| formula | symmetry | case | method | remark | result |
|---|---|---|---|---|---|
| Cd4 S5 Zn1 (101) | I-4m2, tetragonal | - | r2SCAN+rVV10 | - | surface energy σ 0.67 J/m² |
| L21 YPd2Sn (111) | - | - | r²SCAN | - | work function 4.49 eV |
| Si4 W3 Y2 | Pnma, orthorhombic | - | r²SCAN | - | mean atomic volume 16.7 Å^3/atom |
| Ga3 N20 O56 Rh1 | P1, triclinic | - | r2SCAN+rVV10 | - | magnetic moment per atom 0.00 μB per atom |
| Th5 Y1 (131) | Cmmm, orthorhombic | - | RPBE | on (131), nearest to Y | RPBE energy barrier for dissociative chemisorption of CO2(g) 0.038 eV |
| defect chalcopyrite HgIn2Te4 | I-4 | - | G₀W₀@r2SCAN | - | theoretical Eg,dir − Eg (G0W0, no excitonic effects) 0.00 eV |
| C6 F12 Te2 | P21/c, monoclinic | - | r2SCAN+rVV10 | - | D_calc 3.37 g cm⁻³; formation energy ΔEcp relative to the most competing phases 325 meV/atom; cohesive energy (E_coh) 4.42 eV atom⁻¹ |
| NbAu2 | P6/mmm | (10-10) surface, slab: large | the study of adsorption in BEEF-vdW (on RPBE's structures) | - | BEEF-vdW uncertainty in the adsorption energy of CO 0.20 eV |